1. amorphous SiO2 with 4.1 OH per nm², band of the bend of OH bonded to Si (the highest in wavenumber of 3 such; one mode per cell) at the reacting site before the step O-H* + SiMe3(NEt2) → O-SiMe2(NEt2)* + CH4, 1.5 nm² cell: rev-vdW-DF2 (remark: not checked against measurements; one small patch, and a learned potential made the glass) infrared intensity (per cell, field normal to the surface) 22 km/mol